- GdB3O6 (R3): DFT-PBEsol Hubbard-I f-to-conduction-band excitation energy 10.60 eV
- Yb5P3O13H (P63, No. 173): DFT-PBEsol Hubbard-I f-to-conduction-band excitation energy 2.7 eV
- MoEu2O6 (C2/c, No. 15): DFT-PBEsol Hubbard-I f-to-conduction-band excitation energy 7.9 eV
- Mo3Ce2O12 (C2/c, No. 15): DFT-PBEsol Hubbard-I f-to-conduction-band excitation energy 3.2 eV
- SmOI (P4/nmm, No. 129): DFT-PBEsol Hubbard-I f-to-conduction-band excitation energy 7.1 eV
- Dy2O2CN2 (P-3m1, No. 164): DFT-PBEsol Hubbard-I f-to-conduction-band excitation energy 5.6 eV
- NdCsTe2 (R-3m, No. 166): DFT-PBEsol Hubbard-I f-to-conduction-band excitation energy 6.2 eV